Calculated properties

At the HSE06 level, complex of one oxygen vacancy and 2 hydrogen atoms near the a-HfO₂/a-InGaZn₄O₇ interface (d_int = 0.6 Å (in a-InGaZn₄O₇, from interface #1)) (remark: one site in one model; the glass itself may hold the carrier; the passivant doesn't stay bonded at the defect; a nearby site is lower; a lower state of another sort isn't counted; this method missed its lab check) shows a transition level above valence band of amorphous InGaZn4O7 (+4/+2) of 2.19 eV. At the TASK level, near-interface Ge_Zn plus H in an a-Al₂O₃/a-InGaZn₄O₇ stack (d_int = 2.3 Å (in a-InGaZn₄O₇, from interface #1)) (remark: one site in one model; one charge is only metastable; the glass itself may hold the carrier; includes a wider rearrangement of the stack; its depth differs with its charge; the same calculation in HSE06 missed its lab check) shows a transition level above valence band of amorphous InGaZn4O7 (+3/+2) of 2.30 eV.